DFT results

1. Cd2Zn3O5 [Imm2]: DFT-PBEsol lowest optical phonon at the zone centre (negative if imaginary) 49.12 cm⁻¹, mean lattice thermal conductivity at 300 K 11.32 W/(m K), mean lattice thermal conductivity at 300 K with a single isotope of each element 11.83 W/(m K)
2. AuRhTe2 [R-3m]: hybrid DFT (HSE06) (remark: doubtful: it includes the strain energy of another functional's geometry) energy of formation -0.4 eV per atom
3. Ca2H2BrI [P4mm]: r2SCAN+D3(BJ) (remark: without LO-TO splitting) top optical phonon 1015 cm⁻¹
4. SnBrI3 [P21], at p = 3 GPa: DFT (LDA) volume 34 Å³ per atom
5. In5AlP4As2 [P3m1], +2.4% (0001) biaxial strain, out-of-plane dimension fixed: GW (G0W0@HSE06) calculated band gap 1.2 eV
6. Na2AgPoF [P4/mmm]: PBEsol+SOC calculated band gap 0.0 eV
7. Pt4AuCuSn2 [Amm2]: DFT-PBEsol lowest optical phonon at the zone centre (negative if imaginary) 19.08 cm⁻¹, electron-phonon coupling constant λ 0.476, electrons' mean free path at 300 K 7.037 nm
8. CdGa4Sb4Te [R3m]: DFT (r2SCAN) volume 30 Å³ per atom